{"compound": "H-passivated Ge(110) (one H per top Ge atom) in which 4.4 H/nm² have been swapped for Br", "system": "in-plane supercell area: 1.36 nm2", "method": "r2SCAN+rVV10", "back bonds broken per computational cell": 0}